Calculated properties

Task: estimate the optB86b-vdW result for strontium tin oxide (Sr₂SnO₄) in P4₂/ncm, No. 138 (remark: doubtful: it includes the strain energy of another functional's geometry).
Answer: enthalpy of formation -2.64 eV/atom

Q: What does GGA-PBEsol give for tungsten titanium vanadium oxide (W₂TiVO₈) in Imm2, No. 44?
A: The mean density of states in a window of roughly ±0.4 eV centred on EF is 0.509 states/eV per atom.

Q: What does MACE-MPA-0 (machine-learned potential) give for a neutral B vacancy (site 1 of 2) in NpB6 in P4/mmm (28-atom cell, B-rich)?
A: The E_f is 1.68 eV.

Task: estimate the r²SCAN result for a neutral P vacancy (site 6 of 6) in InGaAl4P6 in P3m1 (36-atom cell, from the pure elements).
Answer: E_f 4.27 eV

Task: estimate the r²SCAN result for a (100)-oriented surface of cobalt titanium silicide (CoTi₂Si₂) in P4/mbm, No. 127 (11.8 Å thick).
Answer: theoretical band gap 0.00 eV

Q: What does HSE06+D3(BJ) give for GaAlIn₂SSe₃ in Pm, No. 6?
A: The mean atomic volume is 24.9 Å^3/atom.

Task: estimate the r2SCAN+D3(BJ) result for a two-dimensional structure of Pt₃V₂S₃Se₇ in Cm, No. 8 (thickness 1 layer).
Answer: max. atomic spin moment ms 1.256 μ_B

Task: estimate the TASK result for a sheet of ThNI in P4/nmm (1 layer).
Answer: ionization potential 6.17 eV